Computed values

| Formula | Case | Theory | Remark | Result |
|---|---|---|---|---|
| α-cristobalite SiO2(101) slab with 4.9 single Si–OH groups per square nanometer of surface | reaction O-H* + AsCl3 → O-AsCl2* + HCl (first ligand exchange), calculated in a cell of 1.63 square nanometers | transition-state theory on HSE06-D3(BJ)//r²SCAN+rVV10 with a CCSD(T) cluster correction | r2SCAN+rVV10 missed its lab check on barriers | log10 of the reaction rate per free site (s⁻¹) from the gas phase at 1 Torr and 100 °C -7.1; log10 of the reaction rate per free site (s⁻¹) from the gas phase at 1 Torr and 200 °C -5.6; log10 of the reaction rate per free site (s⁻¹) from the gas phase at 1 Torr and 300 °C -4.6; log10 of the reaction rate per free site (s⁻¹) from the gas phase at 1 Torr and 400 °C -3.8; log10(k/s⁻¹) from the adsorbed state at 100 °C -3.1; log10(k/s⁻¹) from the adsorbed state at 200 °C 0.0 |
| gaseous Zn(NMe2)2 | name: bis(dimethylamido)zinc | binary-encounter-Bethe (BEB) theory on G0W0 levels//ωB97X-D3(BJ) | this method missed its lab check | maximum total electron ionization cross section σ_max 20.2 Å² |